Computed values

formula & symmetry & method & remark & ΔH$_{mix}$ relative to BaAg$_{2}$SiSe$_{4}$ (I-42m) and BaAg$_{2}$SiS$_{4}$ (I-42m) [meV/atom] \\
\hline
BaAg2SiSe2S2 & Fmm2 & HSE06 hybrid DFT & doubtful: the cell and its end members may not have kept one structure & 5.794 \\